Simulation summary

## MgCd2Te3 (Cmc2_1)
hybrid DFT (HSE06) results
theoretical smallest direct gap: 2.079 eV

## H2Cd2O3 (P-3m1), ultrathin sheet, layer number N = 1
r²SCAN+D3(BJ) results
theoretical smallest direct gap: 1.595 eV

## Mg2SeI2 (R-3m), ultrathin sheet, 2-layer
HSE06+D3 results
theoretical smallest direct gap: 3.963 eV
hole mass (harmonic mean over directions): 0.500 m_e

## MgYAlGe2 (P3m1), (11-20) facet, 6.4 Å slab
r²SCAN+SOC results
remark: doubtful: the gap is so narrow that the bands may be crossed or inverted
theoretical smallest direct gap: 0.178 eV

## In2PAs (Pmc21), (010) surface, 21.9 Å film
LAK results
theoretical smallest direct gap: 1.136 eV

## Ba3Zn2P4 (C2/m), (010) facet, 4.3 Å slab
DFT (r2SCAN) results
theoretical smallest direct gap: 0.697 eV

## BeZn3S4 (I-42m), (100) facet, 5.2 Å slab
hybrid DFT (HSE06) results
theoretical smallest direct gap: 1.829 eV

## CaSb2O4 (C2/m), sheet, 1 layer
HISS results
theoretical smallest direct gap: 4.827 eV
hole mass (harmonic mean over directions): 0.789 m_e